{"compound": "Y₃C₂ (010)", "space_group": "C2/m, #12", "method": "r2SCAN", "electron work function [eV]": 2.4}
{"compound": "ordered CoGa₀.₅Al₀.₅ (331)", "space_group": "Fm3̄m, #225", "method": "r2SCAN", "electron work function [eV]": 4.7}
{"compound": "Ni₂Mg₂H₅ (110)", "space_group": "P4/mmm, #123", "system": "NSP calculation", "method": "r2SCAN", "electron work function [eV]": 4.0}
{"compound": "YNi5", "space_group": "P6/mmm", "system": "(20-21) surface", "method": "r2SCAN", "electron work function [eV]": 4.0}
{"compound": "Sn₃Zr₅ (112̄2)", "space_group": "P6₃/mcm, #193", "method": "r2SCAN", "electron work function [eV]": 3.8}
{"compound": "Tl₂YBa (103)", "space_group": "P4/mmm, #123", "method": "r2SCAN", "electron work function [eV]": 2.7}
{"compound": "Heusler SnZrCo₂ (210)", "space_group": "Fm3̄m, #225", "method": "r2SCAN", "electron work function [eV]": 3.9}
{"compound": "InCa₃N (111)", "space_group": "Pm3̄m, #221", "method": "r2SCAN", "electron work function [eV]": 3.4}
{"compound": "Mg3NbRh4", "space_group": "Pmmm", "system": "(112) surface", "method": "r2SCAN", "electron work function [eV]": 4.4}
{"compound": "TlZr₂C MAX phase (101̄0)", "method": "r2SCAN", "electron work function [eV]": 3.7}
{"compound": "NbHf₄ScSi₄ (201)", "space_group": "P4/m, #83", "method": "r2SCAN", "electron work function [eV]": 4.2}
{"compound": "Sc3Ni3Ga", "space_group": "Cmcm", "system": "(011) surface, no spin", "method": "r2SCAN", "electron work function [eV]": 3.2}